Calculated properties

[r²SCAN+U] ZnFeIn₂Ga₂O₇N in P3m1, no. 156: gain of a spin spiral over the lowest collinear order = 12.7 meV per magnetic atom, twist of the spin spiral = 725 ° per nm
[r2SCAN] FeNi₄GeTe₂ in R3m, no. 160: gain of a spin spiral over the lowest collinear order = 0.0 meV per magnetic atom, twist of the spin spiral = 0 ° per nm, angle from collinear of the spiral's nearest spins that turn = 0.00 °
[r²SCAN+U] manganese orthotitanate in P-3m1, no. 164: gain of a spin spiral over the lowest collinear order = 2.4 meV per magnetic atom, twist of the spin spiral = 386 ° per nm, period of the spin spiral = 9 Å, angle from collinear of the spiral's nearest spins that turn = 60 °
[r²SCAN+U] kusachiite (copper bismuth oxide): gain of a spin spiral over the lowest collinear order = 0.0 meV per magnetic atom, angle from collinear of the spiral's nearest spins that turn = 0.00 °, twist of the spin spiral = 0 ° per nm
[r²SCAN+U] Y₅V₂O₁₂ in P-1, no. 2: gain of a spin spiral over the lowest collinear order = 0.0 meV per magnetic atom, angle from collinear of the spiral's nearest spins that turn = 0.00 °, twist of the spin spiral = 0 ° per nm
[r2SCAN] Bi6IrO12 in P-1: gain of a spin spiral over the lowest collinear order = 0.0 meV per magnetic atom, twist of the spin spiral = 0 ° per nm, angle from collinear of the spiral's nearest spins that turn = 0.00 °, share of a twist's cost that competing couplings take away = 25 %
[r²SCAN+rVV10] BiCd₂Mn₂InTe₄ in Imm2, no. 44: gain of a spin spiral over the lowest collinear order = 4.1 meV per magnetic atom, twist of the spin spiral = 228 ° per nm, period of the spin spiral = 16 Å, angle from collinear of the spiral's nearest spins that turn = 52 °
[r2SCAN] ReSi₂O₆ in P-31m, no. 162: gain of a spin spiral over the lowest collinear order = 0.8 meV per magnetic atom, twist of the spin spiral = 636 ° per nm, period of the spin spiral = 6 Å, angle from collinear of the spiral's nearest spins that turn = 22 °